| Crystal | Space group | Functional | Mean imaginary part of the interband dielectric function from 800 to 2500 nm |
|---|---|---|---|
| hexagonal LaNiSb | No. 187 | DFT (r2SCAN) | 18 |
| orthorhombic Y₃ZnC | No. 62 | DFT (r2SCAN) | 19 |
| orthorhombic Ba₃Pt₄In₄ | No. 71 | DFT (r2SCAN) | 26 |
| orthorhombic YIrZn₂ | No. 62 | DFT (r2SCAN) | 32 |
| tetragonal Hf₅ZrRu₄ | No. 123 | DFT (r2SCAN) | 36 |
| monoclinic Y₅Te₅S₂ | No. 12 | r2SCAN+rVV10 | 3.7 |
| rhombohedral Sc₄PdCuGa₂ | No. 166 | DFT (r2SCAN) | 21 |
| hexagonal Ti₄InPN₂ | No. 187 | DFT (r2SCAN) | 38 |
| orthorhombic ScRuIrGa | No. 47 | DFT (r2SCAN) | 17 |
| Pt4B | P4/nmm | DFT (r2SCAN) | 47 |
| hexagonal Zr₅CuSn₃ | No. 193 | DFT (r2SCAN) | 26 |
| orthorhombic PdSi₂ | No. 64 | DFT (r2SCAN) | 28 |
| orthorhombic Sc₄SnCSb | No. 63 | DFT (r2SCAN) | 16 |
| orthorhombic HfTi₂Al | No. 63 | DFT (r2SCAN) | 46 |
| tetragonal ZrVAl₆ | No. 123 | DFT (r2SCAN) | 24 |
| tetragonal SrHfTiIr₂ | No. 119 | DFT (r2SCAN) | 24 |
| ScPt6Al | P4/mmm | DFT (r2SCAN) | 29 |
| tetragonal TiNiPt₂ | No. 139 | DFT (r2SCAN) | 33 |
| orthorhombic Sr₄AlGe₃ | No. 25 | DFT (r2SCAN) | 8.2 |
| monoclinic Ta₂Al₃ | No. 12 | DFT (r2SCAN) | 28 |
| Hf4InC2Te | P-6m2 | DFT (r2SCAN) | 33 |
| hexagonal La₃Rh₉Sn₃Si₂ | No. 189 | DFT (r2SCAN) | 36 |
| tetragonal CaRhAl₄Si₂ | No. 123 | DFT (r2SCAN) | 24 |
| TbMo6Se8 | R-3 | DFT (r2SCAN) | 3.8 |
| tetragonal Ag₅Au₃ | No. 119 | DFT (r2SCAN) | 21 |
| hexagonal Sc₄SnC₂Bi | No. 187 | DFT (r2SCAN) | 22 |
| tetragonal ThIr₂Zn₂ | No. 123 | DFT (r2SCAN) | 27 |
| orthorhombic HfAgB | No. 63 | DFT (r2SCAN) | 18 |
| orthorhombic CuGa₂Al₆ | No. 71 | DFT (r2SCAN) | 20 |
| rhombohedral NbCo₄Ga₃ | No. 166 | DFT (r2SCAN) | 23 |
| Ba3LaAg4 | P4/mmm | DFT (r2SCAN) | 13 |
| orthorhombic ScZr₂Co | No. 62 | DFT (r2SCAN) | 44 |